Simulation summary

Pb2Hg2S3Te (R3m) by vdW-DF (remark: doubtful: it includes the strain energy of another functional's geometry) => energy of formation -0.35 eV per atom
A15 Nb3Sb by DFT (PBEsol) => energy of formation -0.35 eV per atom
SbAl3N2P2 (P3m1, No. 156) by hybrid DFT (HSE06) (remark: doubtful: it includes the strain energy of another functional's geometry) => energy of formation -0.42 eV per atom
Ba3HfZr2As6 (C2/m) by DFT-LDA (remark: doubtful: it includes the strain energy of another functional's geometry) => energy of formation -1.10 eV per atom
SrNiIn (Pnma, No. 62) by TM (remark: doubtful: it includes the strain energy of another functional's geometry) => energy of formation -0.19 eV per atom
Mn5Fe2Pt3 (P4/mmm, No. 123) by OFR2 (remark: doubtful: it includes the strain energy of another functional's geometry) => energy of formation -0.18 eV per atom
NiAuSb4 (P4/mmm) by PET-OMat-S (machine-learned potential) => energy of formation 0.02 eV per atom
C2H4P4 (Cc, No. 9) by r2SCAN+rVV10 (remark: doubtful: it includes the strain energy of another functional's geometry) => energy of formation 0.11 eV per atom
Ba3CaTe2Se2 (Imm2, No. 44) by AM05 (remark: doubtful: it includes the strain energy of another functional's geometry) => energy of formation -1.95 eV per atom
B2 NiAl (Pm-3m) by RPA@r2SCAN => energy of formation -0.59 eV per atom [expt.: formation enthalpy = -120 kJ/mol (B2)]
HfTa2SiC3 (R3m, No. 160) by DFT (r2SCAN) => energy of formation -0.47 eV per atom
Ga6AsSb5 (Pmm2, No. 25) by DFT-LDA => energy of formation -0.15 eV per atom